First-principles data

According to r²SCAN+U, cupric molybdate-III has a highest magnetic moment on any atom of 0.72 μ_B, a volume magnetization μ0M of 0.00 T and an E(lowest non-FM order) − E(FM) of -12 meV per magnetic atom.
According to r²SCAN, from the optical spectrum, Mo₂U₂C₃ (space group C2/m) (wavelength: 633, thickness: 10) has a Drude plasma frequency of 2.05 eV.
According to r²SCAN+rVV10, HfPtS₄ (space group R3̄m) has a magnetic moment per atom of 0.00 Bohr magnetons per atom.
At the HSE06 level, vanadium(III) oxyfluoride (space group Pnma) (temperature: 300) shows a Γ_4ph/Γ_total of heat-carrying modes (300 K, BTE, HSE06) of 3.4 % and a phonon MFP at 50% of cumulative κL at 300 K from the HSE06 Boltzmann transport equation of 32.5 nm.
At the HSE06 level, ZnCdSeS (space group R3m) shows a ΔHf of -0.79 eV atom⁻¹.
According to r²SCAN, Mn₂Cr₆Li₂₁Si₁₆H₂F₁₇ (space group I4/mmm) has a highest magnetic moment on any atom of 0.79 μ_B, a volume magnetization μ0M of 0.00 T, a magnitude of the spin polarisation of the Fermi-level density of states of 0.00 % and an E(lowest non-FM order) − E(FM) of -181 meV per magnetic atom.
At the isotropic Eliashberg theory in r²SCAN level, MgAl2B2 (space group P-3m1) (spin-orbit: if heavy) shows a superconducting critical temperature Tc (isotropic Migdal–Eliashberg, r2SCAN, with any spin–orbit coupling correction) of 3.2 K.
At the r²SCAN, from the optical spectrum level, CoMgCaH₆ (space group F4̄3m) shows a Drude plasma frequency of 2.08 eV.
At the HSE06 level, Al₂SiCN₂ (space group Cmc2₁) (temperature: 300, grain: 20) shows a highest principal lattice thermal conductivity at 300 K from the Peierls–Boltzmann equation with the HSE06 hybrid functional of 229.17 W/m·K, a HSE06-BTE average κ_lat at 300 K with no isotope scattering of 219.80 W/m·K, a Γ_4ph/Γ_total of heat-carrying modes (300 K, BTE, HSE06) of 1.6 %, a phonon MFP at 50% of cumulative κL at 300 K from the HSE06 Boltzmann transport equation of 382.9 nm, a κ_lat (a axis, 300 K, HSE06 BTE) of 206.49 W/m·K and a lattice thermal conductivity along the b axis at 300 K from the Boltzmann transport equation with HSE06 of 229.17 W/m·K.
According to PBEsol, ScAsSe (space group P4/nmm) has a magnetic moment per atom of 0.00 Bohr magnetons per atom.
At the anisotropic Eliashberg theory in r²SCAN level, Mo₂TiC₂ (space group R3̄m) shows an anisotropic Eliashberg Tc (r2SCAN) of 13.4 K.
At the r²SCAN level, Os₃ReSi₄ (space group R3) shows a mean atomic volume of 13.4 Å³ per atom.